r2SCAN+rVV10 gives delafossite AgCoO2 in R-3m a density of 7.67 g/cm³, an energy above competing phases of -106 meV/atom and a cohesive energy of 4.50 eV/atom.

r2SCAN+rVV10 gives the (110) surface plane of Th2NiC2 (thorium nickel carbide) in I4/mmm (spin-unpolarized) a work function of 3.0 eV.

DD-r2SCANH with spin-orbit coupling gives PMW in Pnma a theoretical band gap of 3.9 eV.

Quantum ESPRESSO (PBE, equivalent core) gives the H2N–Si–CH2–Si(NH)(O)–F surface dimer under −1.5% strain a O 1s shift of -0.59 eV and a Si 2p shift of the right atom of 3.37 eV.

DFT (PBE) gives the (111) surface plane of La-Tl compound La3Tl5 in Cmcm a surface energy of 0.6 J/m².

r2SCAN meta-GGA gives Co2Ni4Ge3 in P63/mcm a theoretical band gap of 0.0 eV.

RPBE gives the (10-12) surface of LaPt2Sn in P63/mmc an adsorption energy of C by RPBE of 3.19 eV, an adsorption energy of CH3 by RPBE of 0.84 eV and an adsorption energy of C less that of CH3 by RPBE of 2.35 eV.

DFT (PBE) gives the MoSi2-type TaNi2(103) surface (spin-unpolarized) a work function of 4.6 eV.

band alignment (HSE06, as a correction to r2SCAN+rVV10) gives the (11-2) surface of BeInF5 in C2/c (against: InP) a barrier for electrons from InP by HSE06 at the most stable face of -0.15 eV, a barrier for holes from InP by HSE06 at the most stable face of 6.49 eV and a limiting barrier from InP by HSE06 of -0.15 eV.

r2SCAN+rVV10 gives the tungsten digermanide(101) surface in I4/mmm a work function of 5.0 eV.

r2SCAN meta-GGA gives LaPtGa in Pnma a formation energy of -1.1 eV per atom.

HSE06 defect energies in mass-action equilibrium gives CuScO2 doped to 10^20.2 cm⁻³ with magnesium, grown at 1100 °C in 10^−2 bar of hydrogen with anion and copper shares of 0.53 and 1 respectively, and subsequently annealed at 775 °C (remark: hydrogen from H2 or its compound with the anion, whichever gives it the lower chemical potential) a log10 of the holes per cm³ of 19.31, a log10 of the compensating charge per cm³ of 17.48 and a supersaturation of 0.0310 eV.

r2SCAN meta-GGA gives the (100) surface plane of Ba-Ca-Pd compound Ba2CaPd2 in P4/mbm a surface energy of 0.5 J/m².

r2SCAN meta-GGA gives Ba3La2Gd2O9 (barium lanthanum gadolinium oxide) in R3 a formation energy of -3.3 eV per atom.

r2SCAN+U gives cupric molybdate in I-4 a density of 3.91 g/cm³ and an energy above competing phases of 57 meV/atom.

RPBE gives the hexagonal zirconium ruthenium phosphide(11-21) surface an adsorption energy of N by RPBE of -1.27 eV, an adsorption energy of O by RPBE of -1.94 eV and an adsorption energy of N less that of O by RPBE of 0.67 eV.